Simulation summary

According to DFT-r2SCAN, an As vacancy in the interface region of Al2O3 on As-terminated In0.5Ga0.5As(001) (9.7 Å into the In0.5Ga0.5As from interface 1, the upper As-terminated (001) face of In0.5Ga0.5As against Al2O3, at a site bonded to 2 Ga + 2 In) (remark: one site in one model; one charge is only metastable; the same calculation in HSE06 missed its lab check) has a (+3/+1) charge transition level above the VBM of In0.5Ga0.5As of -0.52 eV and a (+1/0) charge transition level above the VBM of In0.5Ga0.5As of 0.48 eV.